{"compound": "a-InGaZnO4 (low density, 5.53 g/cc)", "system": "Zn atom (bonded to 4 O at 1.87 to 2.31 Å), defect-free, quenched sample 2", "method": "LAK on r²SCAN geometries", "remark": "such values missed their lab check; a learned potential made the glass", "electric quadrupole interaction constant C_Q(⁶⁷Zn) [MHz]": 42.8}
{"compound": "amorphous In-Ga-Zn-O (In:Ga:Zn = 2:1:3)", "system": "Zn atom (bonded to 5 O; 2.52 Å from the defect) at interstitial H (charge -1; as a hydroxyl; nearest metals Zn at 2.5 Å, Zn at 2.5 Å, Zn at 2.6 Å, In at 2.7 Å and In at 2.7 Å)", "method": "r2SCAN", "remark": "such values missed their lab check; a learned potential made the glass; metals trap two of the electrons, and in HSE06 such forms are almost never as stable as charge +1; includes a lasting rearrangement of the glass", "electric quadrupole interaction constant C_Q(⁶⁷Zn) [MHz]": 13.9, "quadrupole asymmetry parameter η": 0.55}
{"compound": "amorphous Ga-Zn oxide (Ga:Zn = 1:2)", "system": "Zn atom (bonded to 5 O; to 4 O without the defect; 2.52 Å from the defect) at interstitial H (charge +1; as a hydroxyl; nearest metals Ga at 2.4 Å, Zn at 2.5 Å, Zn at 2.5 Å, Zn at 2.6 Å and Zn at 2.8 Å)", "method": "LAK on r²SCAN geometries", "remark": "such values missed their lab check; a learned potential made the glass; includes a lasting rearrangement of the glass", "electric quadrupole interaction constant C_Q(⁶⁷Zn) [MHz]": -16.9}
{"compound": "amorphous oxide of In and Zn in the atomic ratio 1:5", "system": "Zn atom (bonded to 4 O; 3.45 Å from the defect) at interstitial H (charge -1; as H on metal; nearest metals Zn at 1.6 Å, Zn at 1.7 Å, Zn at 2.4 Å, Zn at 2.6 Å and Zn at 3.1 Å)", "method": "LAK on r²SCAN geometries", "remark": "such values missed their lab check; a learned potential made the glass; usually not the lowest form at this charge", "electric quadrupole interaction constant C_Q(⁶⁷Zn) [MHz]": -9.9}
{"compound": "amorphous Ga-Zn oxide (Ga:Zn = 1:5)", "system": "Zn atom (bonded to 3 O; 2.96 Å from the defect) at interstitial H (charge -1; as a hydroxyl; nearest metals Ga at 2.4 Å, Zn at 2.5 Å, Zn at 2.5 Å, Zn at 2.6 Å and Zn at 3.0 Å)", "method": "LAK on r²SCAN geometries", "remark": "such values missed their lab check; a learned potential made the glass; it may ionize in a larger cell; metals trap two of the electrons, and in HSE06 such forms are almost never as stable as charge +1; includes a lasting rearrangement of the glass", "electric quadrupole interaction constant C_Q(⁶⁷Zn) [MHz]": 55.2}
{"compound": "amorphous In-Ga-Zn-O (In:Ga:Zn = 2:2:1)", "system": "Zn atom (bonded to 4 O at 1.94 to 2.10 Å), defect-free, quenched sample 1", "method": "HSE06 on r²SCAN geometries", "remark": "such values missed their lab check; a learned potential made the glass; the sign means little, as η is near 1", "electric quadrupole interaction constant C_Q(⁶⁷Zn) [MHz]": -12.1}
{"compound": "amorphous In-Zn oxide (In:Zn = 1:3)", "system": "Zn atom (neighbours O at 1.87, 1.87 and 1.89 Å; nearest metal Zn at 3.10 Å; 2.71 Å from the defect) at an O vacancy (charge +2; the missing O was bonded to 1 In and 3 Zn; nearest metals Zn at 2.0 Å, Zn at 2.3 Å, In at 2.6 Å, Zn at 2.7 Å and Zn at 3.3 Å)", "method": "r2SCAN", "remark": "such values missed their lab check; a learned potential made the glass", "electric quadrupole interaction constant C_Q(⁶⁷Zn) [MHz]": 57.3, "quadrupole asymmetry parameter η": 0.04}
{"compound": "amorphous oxide of Ga and Zn in the atomic ratio 2:1", "system": "Zn atom (bonded to 4 O; 2.91 Å from the defect) at interstitial H (charge -1; as a hydroxyl; nearest metals Ga at 2.5 Å, Ga at 2.5 Å, Zn at 2.9 Å, Ga at 3.0 Å and Ga at 3.2 Å)", "method": "r2SCAN", "remark": "such values missed their lab check; a learned potential made the glass; metals trap two of the electrons, and in HSE06 such forms are almost never as stable as charge +1; includes a lasting rearrangement of the glass", "electric quadrupole interaction constant C_Q(⁶⁷Zn) [MHz]": -35.0, "quadrupole asymmetry parameter η": 0.34}
{"compound": "amorphous In-Ga-Zn-O (In:Ga:Zn = 1:1:4)", "system": "Zn atom (bonded to 3 O; to 4 O without the defect; 3.33 Å from the defect) at an O vacancy holding one H (charge +1; as H on metal; the missing O was bonded to 4 Zn; nearest metals Zn at 2.1 Å, Zn at 2.3 Å, Zn at 2.4 Å, Zn at 2.6 Å and Zn at 3.3 Å)", "method": "HSE06 on r²SCAN geometries", "remark": "such values missed their lab check; a learned potential made the glass; includes a lasting rearrangement of the glass", "electric quadrupole interaction constant C_Q(⁶⁷Zn) [MHz]": 51.4}
{"compound": "amorphous In-Ga-Zn-O (In:Ga:Zn = 5:1:6)", "system": "Zn atom (bonded to 4 O; 3.36 Å from the defect) at interstitial H (charge +1; as a hydroxyl; nearest metals Zn at 2.4 Å, Zn at 2.6 Å, In at 2.7 Å, In at 2.9 Å and Zn at 3.0 Å)", "method": "LAK on r²SCAN geometries", "remark": "such values missed their lab check; a learned potential made the glass", "electric quadrupole interaction constant C_Q(⁶⁷Zn) [MHz]": 28.1}
{"compound": "amorphous In-Ga-Zn-O (In:Ga:Zn = 5:1:3)", "system": "Zn atom (neighbours O at 1.96, 2.09, 2.22 and 2.29 Å; H at 1.68 Å; nearest metal Zn at 2.70 Å; 1.68 Å from the defect) at interstitial H (charge -1; as H on metal; nearest metals Zn at 1.7 Å, Zn at 1.8 Å, Zn at 1.9 Å, In at 3.3 Å and In at 3.3 Å)", "method": "r2SCAN", "remark": "such values missed their lab check; a learned potential made the glass; usually not the lowest form at this charge", "electric quadrupole interaction constant C_Q(⁶⁷Zn) [MHz]": 32.3, "quadrupole asymmetry parameter η": 0.64}
{"compound": "amorphous In-Zn oxide (In:Zn = 1:1)", "system": "Zn atom (bonded to 3 O; to 4 O without the defect; 3.11 Å from the defect) at interstitial H (charge -1; as a hydroxyl; nearest metals In at 2.6 Å, In at 2.7 Å, In at 2.7 Å, Zn at 2.9 Å and Zn at 3.1 Å)", "method": "r2SCAN", "remark": "such values missed their lab check; a learned potential made the glass; metals trap two of the electrons, and in HSE06 such forms are almost never as stable as charge +1; includes a lasting rearrangement of the glass", "electric quadrupole interaction constant C_Q(⁶⁷Zn) [MHz]": 21.1, "quadrupole asymmetry parameter η": 0.18}